Calculated properties

At the HSE06 on r2SCAN geometries level, an O atom (bonded to 2 In and 2 Ga; 2.79 Å from the defect) at interstitial H (charge +1; as a hydroxyl; nearest metals Ga at 2.4 Å, In at 2.6 Å, Ga at 2.7 Å, Ga at 2.7 Å and In at 3.2 Å) in amorphous 3:2:1 indium-gallium-zinc oxide (remark: such values missed their lab check; a learned potential made the glass) shows a quadrupole coupling C_Q of ¹⁷O of 3.47 MHz.

According to LC-ωPBE-D3(BJ)/SMD//B3LYP-D4, the aqueous oxidation of the Si-P bond of Si(OH)3-PH2 (a cluster model of phosphorus-doped silicon) by H2O2 (extra explicit H2O: 3, etchant: 1 mol/L, path: alternative to lowest found, mechanism: multistep oxidation) (remark: this method missed its lab check) has a Gibbs energy barrier at 25 °C (largest rise from the reactants or any minimum reached first) of 139.3 kJ/mol.

According to r2SCAN+rVV10, Gd:ZrO2 in the antipolar Pbca phase, 12.5 cation% Gd, with compensating V_O on 3.12% of O sites (in-plane lattice fixed to the polar phase's (001) plane at 0% biaxial strain, most stable orientation of this phase, one Zr28Gd4O62 special quasirandom structure) has a volume per cation site of 34.78 Å³ and a mean in-plane stress (positive if tensile) of 1.1 GPa.

According to PBE0-D3(BJ)/SMD//B3LYP-D4, OH⁻-induced splitting of SiF3-OSiH3 (SiO2 model cluster) at its Si–O bond under aqueous conditions (extra explicit waters: 4, etchant: 1 M, mechanism: associative) (remark: this method missed its lab check; no saddle was found, so a constrained structure stands in for it; in ωB97M-V/SMD it lies below a neighboring minimum, so is no barrier from that side) has a Gibbs energy of the first transition state relative to the separated reactants (Si-O forms and H transfer, 25 °C) of 32.6 kJ/mol.

At the r2SCAN on HSE06 geometries level, a Hf substitutional on Zr next to a Nb substitutional on Zr (Hf_Zr–Nb_Zr) in monoclinic ZrO2 (P21/c, No. 14) (charge -1, spin 1, about C1 symmetry, nucleus: Zr with 7 O at 2.07 to 2.26 Å, 3.43 Å from the atom with the most spin) (remark: hardly checked against measurements for such a metal; the isotropic part is numerically unsure by about 3 MHz; the isotropic part lacks core polarization; in a test radical the isotropic part was over 25% off the all-electron value) shows an isotropic ⁹¹Zr hyperfine coupling a of -2.85 MHz.

According to r²SCAN, Ar at an interstitial site (Ar_i) in Ti5Si3 (P63/mcm, No. 193) (most favorable site, Ar coordination: 6 Ti, reference state: Ar(g)) (remark: not checked against measurements) has a solution energy (without zero-point energy) of 4.86 eV and a solution energy (with zero-point energy) of 4.90 eV.

According to HSE06 on r2SCAN+rVV10 geometries, Al0.67Sc0.33N with dual cation substitution by Ca (8.33%) and Ti (8.33%) in the layered-hexagonal (h-BN-type) phase, layers held planar (relaxed lattice parameters and positions (zero stress), one Al24Sc16Ti4Ca4N48 SQS, no configurational averaging) (remark: not checked against measurements) has an energy relative to the wurtzite phase of 55.4 meV per formula unit.

At the r2SCAN+rVV10 level, the reaction Si-OH + CH3OH → Si-OCH3 + H2O of one molecule with one Si-OH bond in OH-containing amorphous SiO2 (OH/Si molar ratio 1/6, cell composition Si36O75H6) (at one 1.61 Å bond picked for a low transition state, with the attacked Si bonded to 4 O, and the leaving O to 1 H and 1 Si at an angle of 121° to the bond, with the molecule beside it, before it reacts) (remark: the glass is a bond-switching model) shows a distance from the attacked Si to the leaving O of 1.61 Å, a distance from the attacked Si to the molecule's O of 3.10 Å, a distance from the molecule's O to the transferred H of 0.97 Å and a distance from the leaving O to the transferred H of 2.60 Å.

At the harmonic transition-state theory on optB88-vdW//rev-vdW-DF2 level, the reaction Mo(CH2CHCH2)Cp(CO)2* → Mo(cyclo[CCHCHCHCH])(CH2CHCH2)(CO)2* + H* on Mo(111) (remark: the same calculation in rev-vdW-DF2 missed its lab check on barriers) shows a log10 of the forward rate constant in s⁻¹ (200 °C) of 7.5, a log10 of the forward rate constant in s⁻¹ (300 °C) of 8.5, a log10 of the forward rate constant in s⁻¹ (400 °C) of 9.2 and a log10 of the backward rate constant in s⁻¹ (300 °C, per site at unit coverages) of 5.7.

At the r²SCAN level, a B substitutional on Si next to a Ga substitutional on Si (B_Si–Ga_Si) in 4H-SiC (P63mc, No. 186) (global-minimum configuration found for each charge state) (remark: not checked against measurements) shows a relaxation volume (charge -1, Fermi level at the valence band top) of -2.1 Å³, a relaxation volume (charge -1, Fermi level at the conduction band bottom) of -2.4 Å³, a slope of the formation energy with tensile biaxial strain in the (001) plane (charge -1, Fermi level at the valence band top) of 112 meV/%, a slope of the formation energy with tensile strain under uniaxial stress along [100] (charge -1, Fermi level at the valence band top, minimum over orientations) of 17 meV/% and a slope of the formation energy with tensile strain under uniaxial stress along [100] (charge -1, Fermi level at the valence band top, maximum over orientations) of 64 meV/%.

According to r2SCAN ΔSCF on r2SCAN+rVV10 geometries, a C atom (in CHO; bonded to H and O, and to N of the surface) of reacted HCOOH (split into OH (on Si) and CHO (on N and Si)) on bare β-Si3N4 (0001) surface (surface coverage 0.67 nm⁻²) (remark: not checked against measurements; the surface is metastable, as it has a lower form; other products may be lower; less sure, as electrons probably drifted into a level that the hole pulls down) has a core-level C 1s binding-energy shift (relative to C bonded to H and 2 O in gaseous HCOOH) of -2.06 eV and a final-state (screening) part of the C 1s shift (relative to C bonded to H and 2 O in gaseous HCOOH) of -3.44 eV.

According to GGA-PBEsol, the band of the Si-O stretch of OH bonded to Hf and Si (one mode per cell) at the reacting site after the step O-H* + HfCl4 → O-HfCl3* + HCl on amorphous SiO2 with 4.1 OH per nm² (1.5 nm² cell) (remark: one small patch, and a learned potential made the glass; the product may have lower forms) has a mean length of the stretching bonds of 1.688 Å.

According to rev-vdW-DF2, surface-bound Al(CH2CHCH2)Cl on aluminum-terminated NiAl(100) (remark: this method missed its lab check) has a formation energy (against Al(s), CH4(g), HCl(g) and H2(g)) of -0.17 eV.

At the r2SCAN+rVV10 level, a Cl atom (bonded to Mo) of intact adsorbed MoOCl4 on bare C54-TiSi2(001) (coverage 0.64 per nm²) (remark: the thin slab distorts; the surface is metastable, as it has a lower form; partly dissociated, with a bond stretched by over 18%; at best metastable, as a reacted form is lower) shows a bond length Cl-Mo of 2.36 Å and a height above the adsorbate-free surface's top heavy atom of 4.3 Å.

According to r2SCAN with half a core hole, an O atom (neighbours Ga at 1.91 Å (which has 5 O), In at 2.07 Å (5 O), In at 2.17 Å (5 O); 2.17 Å from the defect) at an O vacancy (charge 0; the missing O was bonded to 3 In and 1 Ga; nearest metals In at 1.8 Å, In at 2.0 Å, Ga at 2.1 Å, In at 2.7 Å and Ga at 3.7 Å) in amorphous In-Ga oxide (In:Ga = 3:1) (1 eV broadening, energy scale calibrated to ZnO's measured peak) (remark: not checked against measurements; a learned potential made the glass; it may ionize in a larger cell) has a peak cross-section of the O K-edge absorption (1st of 2 peaks) of 0.86 Mb and a peak cross-section of the O K-edge absorption (2nd of 2 peaks) of 0.87 Mb.

At the rev-vdW-DF2 with HSE06 band edges level, Cu at an interstitial site (Cu_i) in stibnite Sb2S3 (using elemental reference phases for the atomic chemical potentials) (remark: a lower state may be missing; not checked against measurements) shows a formation energy with Fermi level in mid gap of 0.16 eV and a most stable charge with Fermi level in mid gap of 1 e.

According to ωB97X-D3(BJ), the gas-phase proton-transfer reaction Hf(OH)I3 + H2O → Hf(OH)2I2 + HI has a reaction entropy at 298 K and 1 bar of 12.3 J/(mol K) and a zero-point contribution to the reaction enthalpy of -10.5 kJ/mol.

According to B3LYP-D4/C-PCM, the fourth transition state in the aqueous cleavage of the B-N bond of B(NH2)(OH)-NHB(NH2)2 (a cluster model of boron nitride) by water (3 further explicit waters, in pure water, associative path; at this point: H transfer) has a B-N distance (bond to the leaving group) of 1.666 Å and a magnitude of the imaginary frequency of 952 cm-1.

According to HISS, C on O's site next to Si on Hf's site in monoclinic HfO2 (P21/c) (on the O site with 4 Hf neighbours at a mean 2.20 Å, net spin 1 μB at charge -1 and 0 μB at charge -2) (remark: one charge is never the lowest (negative U); the host also self-traps holes; such values missed their lab check) has an emission width at 0 K (hole capture at charge -2) of 0.53 eV.

At the r2SCAN on HSE06 geometries level, a Cd substitutional on Ga next to a Fe substitutional on Ga (Cd_Ga–Fe_Ga) in hexagonal GaN (charge -1, spin 5/2, about Cs symmetry, nucleus: Fe with 4 N at 1.90 to 1.99 Å, part of the defect and with the most spin) shows a net spin on the atom (in its Voronoi cell) of 3.970 electrons.

According to PBEsol on HSE06 geometries, a Zn substitutional on Al next to an Al monovacancy (Zn_Al–V_Al) in sapphire (Al2O3) (charge -2, spin 1, about C1 symmetry, nucleus: Al with 6 O at 1.83 to 1.99 Å, 1.92 Å from the atom with the most spin) (remark: the isotropic part lacks core polarization) has an isotropic ²⁷Al hyperfine coupling a of -8.70 MHz and an axial ²⁷Al hyperfine coupling b (A∥ = a + 2b) of 0.45 MHz.

According to r2SCAN+rVV10, rock salt ZnO with Al on 4.17% of the cation sites and compensating vacancies on 2.08% of the cation sites (stress-free, one quasi-random Zn45Al2O48 cell) has a volume per cation site of 19.08 Å³.

According to GGA-PBEsol, the band of the umbrella of CH3 bonded to Al (2 modes per cell) at the reacting site after the step O-H* + AlMe3 → O-AlMe2* + CH4 on amorphous InGaZnO4 with 6.9 OH/nm² (cell area 1.2 nm²) (remark: not checked against measurements; one small patch, and a learned potential made the glass; the product may have lower forms; rough, from few k-points) has an infrared intensity (per cell, summed over both in-plane directions) of 67 km/mol.

At the B2GP-PLYP-D3(BJ)//ωB97X-D3(BJ) level, neutral pyridine loss from gaseous Fe(CO)3(py) upon electron attachment to give Fe(CO)3⁻ (py: pyridine) (remark: not checked against measurements; spin-contaminated; a ground state's spin is unsure) shows a thermochemical threshold energy at 0 K of -0.46 eV.